[DFT-HSE06] trigonal GaAl2Sb3 in P3m1, no. 156, P3m1 ordering, 33% unlike pairs: calculated minimum direct band gap = 0.988 eV, relative energy E_rel (reference: P63mc ordering) = 0.002 meV per atom
[MS1] monoclinic TaWMo2S8 in Cm, no. 8: calculated band-gap energy = 0.00 eV
[PBEsol+DMFT] CrAu3 in Pm-3m, +1% biaxial strain in the (001) plane: maximum long-time d-shell magnetic moment in the paramagnetic phase = 4.490 μB, largest instantaneous d-shell magnetic moment = 4.551 μB
[DFT (LDA)] rhombohedral Sc4AgNi2Cd in R-3m, no. 166, in the Sc4AgNi2Zn lattice: calculated band-gap energy = 0.00 eV
[PET-OMAD-S (machine-learned potential)] cubic Sr2HgSn in Pm-3m, no. 221: bulk modulus = 32 GPa
[DFT-r2SCAN] Pt4Pd4Ga in I4/mmm: cell volume per atom = 14.9 Å^3/atom
[DD-r2SCANH] orthorhombic CBrN in Pmmn, no. 59, at 1.5 gigapascals: calculated band-gap energy = 8.05 eV
[DFT-PBEsol] Ce2Rh3Al in R-3m: wavenumber of the lowest-lying optical phonon at the Brillouin zone centre (negative if imaginary) = 74.46 cm⁻¹